Computed values

With r2SCAN meta-GGA, we obtain for a free-standing 0.8 nm thick (100) film of CuAl2 (I4/mcm) (8 atomic layers, both faces Al-terminated and cut 1.09 Å above the next Al layer, with 3.5 H atoms/nm² adsorbed in an ordered layer on the top face, 300 K, current along [001], by projection on atomic spheres) a fraction of the ballistic conductance carried by layer 6 from the top (Cu) of 22.5 %, a fraction of the ballistic conductance carried by layer 7 from the top (Al) of 9.7 % and a fraction of the ballistic conductance carried by layer 8 from the top (Al) of 8.8 %.
Calculations on a freestanding 3.09-nm-thick (010)-oriented thin film of orthorhombic TiSi₂ (Fddd, #70) (with a the shortest axis and c the longest, 45 atomic layers, both faces Si-terminated and cut 0.72 Å above the next Ti layer, 300 K, current along [100], by projection on atomic spheres) with r2SCAN meta-GGA yield a fraction of the ballistic conductance carried by layer 19 from the top (Si) of 0.5 %, a fraction of the ballistic conductance carried by layer 20 from the top (Ti) of 5.0 %, a fraction of the ballistic conductance carried by layer 21 from the top (Si) of 0.6 %, a fraction of the ballistic conductance carried by layer 22 from the top (Si) of 0.6 %, a fraction of the ballistic conductance carried by layer 23 from the top (Ti) of 4.9 % and a fraction of the ballistic conductance carried by layer 24 from the top (Si) of 0.5 %.
Calculations on a free-standing 1.13 nm thick (110) film of CoSi2 (Fm-3m) (6 atomic layers, with 5 N atoms/nm² adsorbed in an ordered layer on the top face, 300 K, current along [1-10], by projection on atomic spheres) with r2SCAN meta-GGA (remark: the adsorbed layer is unstable against desorbing as molecules) yield a layer-resolved ballistic conductance fraction (layer 6 from the top, mixed Co–Si plane) of 21.7 %.